Calculations on the Mn(OH)Cl (101) surface [Pnma] (top layer Cl, then Cl, from the bulk band edges) with r²SCAN+U+rVV10 yield an ionization energy of 6.68 eV.
Calculations on Cu_i in Cu4Zr7S16 [R3m] with DD-RSH-CAM yield a transition level above valence band (+1/0) of 1.32 eV and a transition level below conduction band (+1/0) of 0.00 eV.
Calculations on N on S's site in CuAlTeS [Cc] with r²SCAN with HSE06 band edges (remark: further charges may be stable) yield a unpaired electrons (charge 0) of 1 and a unpaired electrons (charge -1) of 0.00.
Calculations on Cu_Ga-N_As in zincblende GaAs [F-43m] with r²SCAN yield a lowest energy found relative to the nearest pair (charge -2, 4.7 Å apart) of 0.24 eV.
Calculations on v_S in Mg2HgZnS4 [I-42m] with r²SCAN with HSE06 band edges (remark: further charges may be stable) yield a transition level above valence band (+2/0) of 1.28 eV and a transition level below conduction band (+2/0) of 1.51 eV.
Calculations on Cd_Te in MgCd3Te4 [I-42m] (optimal growth conditions for forming the defect) with r²SCAN+rVV10 with HSE06 band edges (remark: further charges may be stable) yield a formation energy with Fermi level at valence band top (charge +2) of 0.26 eV, a formation energy with Fermi level at valence band top (charge +1) of 1.34 eV, a formation energy with Fermi level at valence band top (charge 0) of 2.35 eV, a formation energy with Fermi level at valence band top (charge -1) of 4.26 eV and a formation energy with Fermi level at valence band top (charge -2) of 6.31 eV.
Calculations on the (01-15) surface of Ca4MnF10 [R-3m] (ending in 5 F over Ca4Mn, from the bulk band edges) with HSE yield an electron affinity of 0.85 eV.
With HSE, we obtain for the AgCd2GaS4 (101) surface [I-42m] (top layer half a plane of Ag, then S, from the bulk band edges) an ionization energy of 6.45 eV.